Simulation summary

Formula & Symmetry & System & Theory & Remark & Result \\
\hline
(111)-oriented bixbyite Y2O3 with a bare surface & - & Cl atom (bonded to Mo, and to Y of the surface; Cl-Mo 2.42 Å, Cl-surface Y 3.08 Å) of intact adsorbed MoO2Cl2, θ = 0.52 nm⁻² & HSE06 ΔSCF on r2SCAN+rVV10 geometries & its lab check passed, but had no case like this; partly dissociated, with a bond stretched by over 18%; at best metastable, as a reacted form is lower & Cl 2p3/2 core-level binding energy (CLBE, from the surface's pre-adsorption vacuum level, aligned to one measured peak) 204.31 eV \\
amorphous In-Ga-Zn oxide (In:Ga:Zn = 3:2:1) & - & O atom (bonded to 3 Ga at 1.87 to 1.90 Å), defect-free, quenched sample 7 & r2SCAN & such values missed their lab check; a learned potential made the glass & electric quadrupole coupling constant C_Q of the O-17 nucleus 4.62 MHz; quadrupolar asymmetry parameter ηQ 0.19 \\
the gas-phase protolysis Al(CH3)2(OH) + H2O → Al(CH3)(OH)2 + CH4 & - & - & ωB97M-V//ωB97X-D3(BJ) & this method missed its lab check on activation energies & ΔH‡ (298 K, singlet path, vs. separated reactants) -9.1 kJ mol⁻¹ \\
hexagonal lanthana & P-3m1 & La-site Sr next to La-site Hf (SrLa–HfLa), charge 0, on the O site with 4 La at 2.37 to 2.45 Å, atom: Sr with 7 O at 2.43 to 3.02 Å, part of the defect & HSE06 ΔSCF on r2SCAN geometries & such values missed their lab check, which had only other elements & ΔEB(Sr 3d) relative to Sr_La (q = -1) 0.35 eV \\